Simulation summary

Task: estimate the r2SCAN+rVV10 result for cubic RbAu(110) grown on cubic CsAu(110).
Answer: ideal work of separation 0.597 J/m2, shortest distance across the interface 3.51 Å and interface dipole barrier 0.102 eV